the aqueous oxidation of the Si-Si bond of SiH2-SiH2 in the ring SiH2(SiH2)3 (a cluster model of amorphous silicon) by H2O2 (3 further explicit waters, etchant at 1 mol/L, an alternative to the lowest path found, multistep oxidation) was studied in DLPNO-CCSD(T)/CBS//B3LYP-D4 plus ωB97M-V/SMD solvation (remark: this method missed its lab check), where its Gibbs energy barrier at 25 °C (largest rise from the reactants or any minimum reached first) equals 119.8 kJ/mol.

the gas-phase dissociative electron attachment e⁻ + Zr(NH2)2(NMe2) → Zr(NH2)(NMe2) + NH2⁻ was studied in r²SCAN-D4//ωB97X-D3(BJ) (remark: not checked against measurements; a ground state's spin is unsure), where its thermochemical threshold energy at 0 K equals 3.85 eV.

gaseous Mo(CO)2 (name: dicarbonylmolybdenum) was studied in ωB97X-D3(BJ) (remark: a ground state's spin is unsure), where its Hirshfeld charge on the Mo atom equals 0.40 e, its Hirshfeld charge on each carbonyl ligand equals -0.20 e, its Hirshfeld spin population on the Mo atom equals 1.84 and its Hirshfeld spin population on each carbonyl ligand equals 0.08.

Within RPBE//r²SCAN+rVV10, the ligand transfer F* + GeCl4 → Cl* + GeFCl3, which hands Cl to a top Hf atom (originally bonded to 5 F and 3 O) on fluorinated m-HfO2(-111), F areal density 18.3 × 10¹⁴ cm⁻² (1.31 nm² cell) (remark: not checked against measurements; other bonds change too; the product has a lower form; the starting site has a lower form; the surface is metastable, as it has a lower form) is found to have a reaction energy (from the separated reactants to the separated products) of 1.67 eV and a desorption energy of the gaseous product of -0.03 eV.

Sn_Zr in ferroelectric orthorhombic zirconium dioxide was studied in r²SCAN with HSE06 band edges (remark: such peaks were too low in GaN), where its emission peak if radiative (hole capture at charge -2) equals 3.06 eV.

The recoil ejection of SiF3 from the surface of H-passivated Si(111) (initially one H per top-layer Si) with HF added at a coverage of 3.5 nm⁻² (kick along the outward normal to the group SiF3 as a whole, which has 1 Si-Si bond to the surface and whose Si lies 0.93 Å below the highest atom, 1.15 nm² cell at 0 K) was studied in r2SCAN, where its length of its Si-Si bond to the surface (before the kick) equals 2.32 Å, its mean Si-F bond length within the group (before the kick) equals 1.59 Å and its total Bader charge of the group (before the kick) equals -0.42 e.

Within TASK on r²SCAN geometries, GaN (P63mc) with Se on 1.39% of the N sites (6.1×10²⁰ cm⁻³) (periodic array of neutral dopants, at the undoped r2SCAN lattice, no spin-orbit coupling) (remark: not checked against measurements) is found to have a band velocity relative to the undoped band's (corrected for the array's band folding, at the Fermi surface) of 0.99, a spectral weight kept by the unfolded band (at the Fermi surface) of 97 %, a share of the band on Se (at the Fermi surface) of 0.4 % and a share of the band on the replaced atom before doping (at the Fermi surface) of 0.9 %.

A Cl atom (in ClMoO2; bonded to Mo) of the adsorbed product of the step MoO2Cl2 → MoO2Cl* + Cl* on clean (10-10) surface of AlN (coverage 1.08 per nm²) was studied in PBEsol ΔSCF on r²SCAN+rVV10 geometries (remark: not checked against measurements; the product may have lower forms), where its core-level Cl 2p3/2 binding-energy shift (relative to Cl bonded to Mo in gaseous MoO2Cl2) equals -2.87 eV.

Within HSE06 (partly with r²SCAN force constants) + T-matrix and Boltzmann transport, Ga_C in zinc-blende silicon carbide (charge +2, 3 unpaired electrons, no free-carrier scattering, 1e20 defects/cm³) (remark: the same calculation in r2SCAN missed its lab check on dopants that give free carriers; the defect's scattering is probably a little low; leaves out scattering by the defect's spin or reorientation; may not be converged in the phonon mesh; from a small supercell, whose images affect the defect strongly) is found to have a lattice thermal conductivity at 300 K (free paths limited by boundaries to 20 nm) of 29.2 W/(m K), a lattice thermal conductivity at 300 K (free paths limited by boundaries to 100 nm) of 62.4 W/(m K) and a lattice thermal conductivity at 300 K (free paths limited by boundaries to 1000 nm) of 101 W/(m K).

Interstitial O in bixbyite In2O3 (Ia-3) (charge 0, atom: O with 1 O at 1.50 Å and 3 In at 2.13 to 2.23 Å, bonded to the defect's own O) was studied in r²SCAN ΔSCF (remark: such values missed their lab check), where its core-level O 1s binding-energy shift (relative to the perfect crystal) equals 2.11 eV, its initial-state part of the O 1s shift (relative to the perfect crystal) equals 1.73 eV and its final-state (screening) part of the O 1s shift (relative to the perfect crystal) equals 0.38 eV.

the aqueous oxidation of the Si-Si bond of SiH2-SiH2 in the ring SiH2(SiH2)4 (a cluster model of amorphous silicon) by HO2⁻ (3 further explicit waters, etchant at 1 mol/L, multistep oxidation) was studied in LC-ωPBE-D3(BJ)/SMD//B3LYP-D4 (remark: this method missed its lab check), where its Gibbs energy barrier at 25 °C (largest rise from the reactants or any minimum reached first) equals 79.9 kJ/mol and its log10 of the Eyring rate per bond in s⁻¹ (25 °C, 1 mol/L of etchant) equals -1.2.

Within B2GP-PLYP-D3(BJ)//ωB97X-D3(BJ), the F⁻ + ReF3⁺ ion-pair channel of gas-phase ReF4 under electron impact (remark: not checked against measurements) is found to have a thermochemical threshold energy at 0 K of 10.17 eV.

orthorhombic Hf0.5Zr0.5O2 (space group Pbca, antipolar) (clamped to the polar phase's (001) plane at +3% biaxial strain, in its own lowest orientation, one quasi-random Hf16Zr16O64 cell) was studied in r2SCAN (remark: not checked against measurements), where its shortest edge of the pseudocubic cell equals 4.906 Å, its middle edge of the pseudocubic cell equals 5.202 Å and its longest edge of the pseudocubic cell equals 5.425 Å.

Within ωB97M(2)//PBE0-D3(BJ), the gas-phase reaction ZrCl3(NiPr2) → ZrHCl3 + iPrN=CMe2 (remark: not checked against measurements; the saddle lies below the separated products) is found to have an activation enthalpy at 298 K (one step) of 171.2 kJ/mol.

Pt6 on S-deficient monolayer MoS2 (freestanding, one S vacancy per 16 top S sites) (unreacted with the surface) was studied in r²SCAN+rVV10 (remark: this method missed its lab check; the flat form isn't level), where its energy of the heaped or upright form less the flat-lying form equals -2.07 eV.

Within HSE06 (partly with r²SCAN force constants) + T-matrix, Se_O in alpha-aluminum oxide (neutral) (remark: not checked against measurements) is found to have a resonant phonon-scattering frequency of 4.0 THz.

Within r2SCAN, the C_Si-P_Si complex in beta-silicon nitride (charge -3, C1 symmetry, local vibrational mode: the highest of 5 found about its light atoms, mainly a stretch of N-P) (remark: the defect has a further local mode, which wasn't calculated; further local modes may be missing) is found to have a harmonic wavenumber of 1405 cm-1 and a harmonic wavenumber (¹⁵N in place of ¹⁴N at an N 1.53 Å from the defect's P) of 1367 cm-1.

Within DD-PBE0, H_O in a-InZnO (In:Zn = 1:1) (remark: a learned potential made the glass; not checked against measurements; leaves out levels buried in the valence band; some of its traps are shallow in r2SCAN, and may ionise in a larger cell) is found to have a standard deviation over sites of the filled Kohn-Sham defect level (charge -1) of 0.24 eV.

Within DD-RSH-CAM, Y on Ta's site in Ta3N5 (Cmcm) (on the 4c site with 6 N neighbours at a mean 2.08 Å) (remark: this charge state isn't settled) is found to have a distance from the Y atom to its nearest neighbour, N (charge +4) of 2.22 Å, a displacement of the Y atom from the lattice site (charge +4) of 2.35 Å, a distance from the Y atom to its nearest neighbour, N (charge +3) of 2.19 Å, a displacement of the Y atom from the lattice site (charge +3) of 0.18 Å, a distance from the Y atom to its nearest neighbour, N (charge +2) of 2.28 Å and a displacement of the Y atom from the lattice site (charge +2) of 0.26 Å.

Within r²SCAN + T-matrix and Boltzmann transport, O_i in indium phosphide (neutral, 1e20 defects/cm³) (remark: this method missed its lab check; rough, as an atom is too loosely held to be harmonic) is found to have a mean phonon-defect scattering rate (0.5 THz) of 0.051 ns⁻¹, a mean phonon-defect scattering rate (1 THz) of 31 ns⁻¹, a mean phonon-defect scattering rate (1.5 THz) of 26 ns⁻¹, a mean phonon-defect scattering rate (2 THz) of 46 ns⁻¹ and a mean phonon-defect scattering rate (3 THz) of 38 ns⁻¹.

Within r²SCAN+rVV10, one NO molecule in FSG (SiOF) with 7 at.% F (modeled as Si36F8O68) (at one cell's bottleneck, centred 2.49 Å from the nearest atom of the undisturbed glass, closest contact N to F 2.58 Å, at the transition state) (remark: the glass is a bond-switching model; the search can miss sites where the gas takes an electron or reacts) is found to have a harmonic wavenumber of the guest with the glass held still (highest mode) of 1980 cm-1, a harmonic wavenumber of the guest with the glass held still (2nd highest mode) of 200 cm-1, a harmonic wavenumber of the guest with the glass held still (3rd highest mode) of 170 cm-1, a harmonic wavenumber of the guest with the glass held still (4th highest mode) of 140 cm-1 and a harmonic wavenumber of the guest with the glass held still (5th highest mode) of 120 cm-1.

Within PBEsol on rescaled r²SCAN geometries, the H-O pair, with H interstitial and O substituting off-center for Ir, in iridium (Fm-3m, cubic) (108-site supercell, 2.06 Å apart, sharing no host neighbours, H beside 3 Ir, O beside 3 Ir) (remark: not checked against measurements; may include binding to the vacancy beside O) is found to have a binding energy (positive if they attract) of 0.880 eV.

Dichlorobis(cyclopentadienyl)hafnium adsorbed on methylated a-SiO2 (SiOCH model) with 2.8 Si-CH3 and 1.4 OH per nm² (1.45 nm² cell, gas at 10 Pa) was studied in transition-state theory on HSE06-D3(BJ)//r²SCAN+rVV10 (remark: not checked against measurements; one patch of a glass that a learned potential made; the slab may have a lower form), where its log10 of the equilibrium fractional coverage by the intact molecule, ignoring reactions (250 °C) equals -5.2.

Within CCSD(T)//PBE0-D3(BJ), the gas-phase reaction Ni(CH2CHCH2)Cp → NiHCp + CH2CCH2 (remark: not checked against measurements; a large T1 diagnostic; the program warned about an electronic state) is found to have a reaction enthalpy at 298 K of 330.9 kJ/mol.